r2SCAN+U+rVV10 gives K2VI4Br2 in #12 an electrons per atom (filled shells, Br 4p) of 5.4 and a band centre from the valence band top (filled shells, Br 4p) of -2.60 eV.
r2SCAN meta-GGA predicts that Y3NiGe3 in #12 has an electrons per atom (filled shells, Ge 4p) of 3.0 and a band centre from the Fermi level (filled shells, Ge 4p) of -2.69 eV.
r2SCAN meta-GGA predicts that Pu2RuPb in #123 has an electrons per atom (filled shells, Pb 6s) of 1.4, a band centre from the Fermi level (filled shells, Pb 6s) of -8.51 eV, an electrons per atom (filled shells, Pb 6p) of 2.3 and a band centre from the Fermi level (filled shells, Pb 6p) of -2.13 eV.
r2SCAN meta-GGA predicts that BaSiN2 in Cmce has an electrons per atom (filled shells, Ba 5p) of 5.9, a band centre from the valence band top (filled shells, Ba 5p) of -12.15 eV, an electrons per atom (filled shells, Si 3p) of 1.1, a band centre from the valence band top (filled shells, Si 3p) of -4.28 eV, an electrons per atom (filled shells, N 2p) of 4.6 and a band centre from the valence band top (filled shells, N 2p) of -2.50 eV.
r2SCAN meta-GGA predicts that Fr2UTe3O12 in R-3m has an electrons per atom (filled shells, U 6d) of 1.6, a band centre from the Fermi level (filled shells, U 6d) of -5.48 eV, an electrons per atom (filled shells, U 5f) of 2.6, a band centre from the Fermi level (filled shells, U 5f) of -2.33 eV, an electrons per atom (filled shells, Te 5s) of 0.8 and a band centre from the Fermi level (filled shells, Te 5s) of -11.11 eV.
r2SCAN meta-GGA gives hexagonal BaVSe3 an electrons per atom (filled shells, Ba 5p) of 6.0, a band centre from the Fermi level (filled shells, Ba 5p) of -13.30 eV, an electrons per atom (filled shells, V 3d) of 3.7, a band centre from the Fermi level (filled shells, V 3d) of -2.05 eV, an electrons per atom (filled shells, Se 4p) of 4.8 and a band centre from the Fermi level (filled shells, Se 4p) of -2.56 eV.
r2SCAN meta-GGA gives LaNi8Si3 in #15 an electrons per atom (filled shells, La 5d) of 2.5, a band centre from the Fermi level (filled shells, La 5d) of -3.14 eV, an electrons per atom (filled shells, La 4f) of 0.2, a band centre from the Fermi level (filled shells, La 4f) of -2.10 eV, an electrons per atom (filled shells, Ni 3d) of 8.9 and a band centre from the Fermi level (filled shells, Ni 3d) of -2.11 eV.
r2SCAN meta-GGA gives VPd5Al in #123 an electrons per atom (filled shells, V 3d) of 3.6, a band centre from the Fermi level (filled shells, V 3d) of -2.02 eV, an electrons per atom (filled shells, Pd 4d) of 9.3, a band centre from the Fermi level (filled shells, Pd 4d) of -3.14 eV, an electrons per atom (filled shells, Al 3p) of 2.1 and a band centre from the Fermi level (filled shells, Al 3p) of -3.32 eV.
r2SCAN+rVV10 gives RbTlSiS3 in #12 an electrons per atom (filled shells, S 3p) of 4.7 and a band centre from the valence band top (filled shells, S 3p) of -2.13 eV.
r2SCAN+rVV10 predicts that Ag5UCl12 in P-1 has an electrons per atom (filled shells, Ag 4d) of 9.7, a band centre from the Fermi level (filled shells, Ag 4d) of -2.79 eV, an electrons per atom (filled shells, U 6d) of 2.4, an electrons per atom (filled shells, U 5f) of 2.7, a band centre from the Fermi level (filled shells, U 5f) of -1.73 eV and an electrons per atom (filled shells, Cl 3p) of 5.4.
r2SCAN meta-GGA gives Mg2Fe12P7 in #6 an electrons per atom (filled shells, Fe 3d) of 6.8, a band centre from the Fermi level (filled shells, Fe 3d) of -2.88 eV, an electrons per atom (filled shells, P 3p) of 4.1 and a band centre from the Fermi level (filled shells, P 3p) of -5.31 eV.
r2SCAN+U gives K3Cr3TiO8 in #166 an electrons per atom (filled shells, O 2p) of 5.0 and a band centre from the valence band top (filled shells, O 2p) of -3.14 eV.
r2SCAN+rVV10 predicts that NaAg2AsCl6 in #146 has an electrons per atom (filled shells, Ag 4d) of 9.9, a band centre from the valence band top (filled shells, Ag 4d) of -1.61 eV, an electrons per atom (filled shells, As 4s) of 2.0, a band centre from the valence band top (filled shells, As 4s) of -9.48 eV, an electrons per atom (filled shells, As 4p) of 2.2 and an electrons per atom (filled shells, Cl 3p) of 5.5.
r2SCAN meta-GGA gives Pd15PtSn4 in #123 an electrons per atom (filled shells, Pd 4d) of 9.3, a band centre from the Fermi level (filled shells, Pd 4d) of -2.73 eV, an electrons per atom (filled shells, Pt 5d) of 9.0, a band centre from the Fermi level (filled shells, Pt 5d) of -2.63 eV, an electrons per atom (filled shells, Sn 5s) of 1.4 and a band centre from the Fermi level (filled shells, Sn 5s) of -7.78 eV.
r2SCAN meta-GGA predicts that La6C2NF3 in #12 has an electrons per atom (filled shells, N 2p) of 3.9, a band centre from the Fermi level (filled shells, N 2p) of -3.20 eV, an electrons per atom (filled shells, F 2p) of 5.5 and a band centre from the Fermi level (filled shells, F 2p) of -7.94 eV.
r2SCAN meta-GGA gives La2Zn7Al in #115 an electrons per atom (filled shells, Al 3p) of 3.1 and a band centre from the Fermi level (filled shells, Al 3p) of -2.47 eV.